According to DFT (r2SCAN), the (112) surface of NaYSnO4 (space group Pnma) has a ΔE_ads of undissociated H2 at the r²SCAN level of -0.22 eV. According to DFT (r2SCAN), the (011) surface of MgCoGa2 (space group Pnma) has a ΔE_ads of undissociated H2 at the r²SCAN level of -0.07 eV. According to DFT (r2SCAN), the (21-34) surface of La3YO6 (space group R-3) has a ΔE_ads of undissociated H2 at the r²SCAN level of -0.12 eV. At the DFT (r2SCAN) level, the (321) surface of Li4MgO3 (space group Ibca) shows a ΔE_ads of undissociated H2 at the r²SCAN level of -0.07 eV. According to DFT (r2SCAN), the PdPbO2 (100) surface (space group No. 74) has a ΔE_ads of undissociated H2 at the r²SCAN level of -0.07 eV. At the DFT (r2SCAN) level, the Bi2AuPtLa2 (01-14) surface (space group No. 164) shows a ΔE_ads of undissociated H2 at the r²SCAN level of -0.12 eV. According to DFT (r2SCAN), the BiLu2O2 (001) surface (space group No. 139) has a ΔE_ads of undissociated H2 at the r²SCAN level of -0.16 eV. At the DFT (r2SCAN) level, the (010) surface of NaNi17CuIn36Sn5 (space group P1) shows a ΔE_ads of undissociated H2 at the r²SCAN level of -0.40 eV. At the DFT (r2SCAN) level, the V4Ga2O9 (01-12) surface (space group No. 165) shows a ΔE_ads of undissociated H2 at the r²SCAN level of -0.32 eV. According to DFT (r2SCAN), the SnZn3Cu2Ni2 (0001) surface (space group No. 194) has a ΔE_ads of undissociated H2 at the r²SCAN level of -0.38 eV. According to DFT (r2SCAN), the Zn7PdRu8Sb8 (111) surface (space group No. 225) has a ΔE_ads of undissociated H2 at the r²SCAN level of -0.16 eV. At the DFT (r2SCAN) level, the Sc2BiO2 (001) surface (space group No. 139) shows a ΔE_ads of undissociated H2 at the r²SCAN level of -0.09 eV. At the DFT (r2SCAN) level, the Co3BaO6 (001) surface (space group No. 63) shows a ΔE_ads of undissociated H2 at the r²SCAN level of -0.22 eV. At the DFT (r2SCAN) level, the TaHfScO6 (100) surface (space group No. 102) shows a ΔE_ads of undissociated H2 at the r²SCAN level of -0.21 eV. According to DFT (r2SCAN), the W2CuLa6O13Cl5 (1-10) surface (space group No. 2) has a ΔE_ads of undissociated H2 at the r²SCAN level of -0.13 eV. At the DFT (r2SCAN) level, the Hf2CN (10-14) surface (space group No. 166) shows a ΔE_ads of undissociated H2 at the r²SCAN level of -0.14 eV. According to DFT (r2SCAN), the TiBaSb2 (110) surface (space group No. 122) has a ΔE_ads of undissociated H2 at the r²SCAN level of -0.15 eV. At the DFT (r2SCAN) level, the (10-116) surface of SrLa2Y5NiBi6S2 (space group R3m) shows a ΔE_ads of undissociated H2 at the r²SCAN level of -0.67 eV. At the DFT (r2SCAN) level, the Co2Sb3As3 (10-11) surface (space group No. 148) shows a ΔE_ads of undissociated H2 at the r²SCAN level of -0.49 eV. At the DFT (r2SCAN) level, the PtPdRu8 (0001) surface (space group No. 160) shows a ΔE_ads of undissociated H2 at the r²SCAN level of -0.11 eV. According to DFT (r2SCAN), the InCa3As3 (010) surface (space group No. 62) has a ΔE_ads of undissociated H2 at the r²SCAN level of -0.12 eV. At the DFT (r2SCAN) level, the HfCa6S8 (110) surface (space group No. 225) shows a ΔE_ads of undissociated H2 at the r²SCAN level of -0.13 eV. At the DFT (r2SCAN) level, the Re3Bi2O12 (0001) surface (space group No. 164) shows a ΔE_ads of undissociated H2 at the r²SCAN level of -0.06 eV. At the DFT (r2SCAN) level, the La2O3 (01-12) surface (space group No. 167) shows a ΔE_ads of undissociated H2 at the r²SCAN level of -0.13 eV. According to DFT (r2SCAN), the SnHfO4 (11-1) surface (space group No. 13) has a ΔE_ads of undissociated H2 at the r²SCAN level of -0.24 eV. At the DFT (r2SCAN) level, the SnCdRhLi (110) surface (space group No. 216) shows a ΔE_ads of undissociated H2 at the r²SCAN level of -0.28 eV. According to DFT (r2SCAN), the (0001) surface of Ba5W4O15 (space group P63/mmc) has a ΔE_ads of undissociated H2 at the r²SCAN level of -0.07 eV. At the DFT (r2SCAN) level, the Au8Cu2Pd5Zr5 (010) surface (space group No. 13) shows a ΔE_ads of undissociated H2 at the r²SCAN level of -0.38 eV. According to DFT (r2SCAN), the (001) surface of Nb4N5 (space group I4/m) has a ΔE_ads of undissociated H2 at the r²SCAN level of -0.18 eV. According to DFT (r2SCAN), the AlZnCuNi (110) surface (space group No. 216) has a ΔE_ads of undissociated H2 at the r²SCAN level of -0.14 eV. At the DFT (r2SCAN) level, the Os2ZrSi2 (001) surface (space group No. 139) shows a ΔE_ads of undissociated H2 at the r²SCAN level of -0.30 eV. According to DFT (r2SCAN), the Th2CN4 (10-11) surface (space group No. 164) has a ΔE_ads of undissociated H2 at the r²SCAN level of -0.10 eV.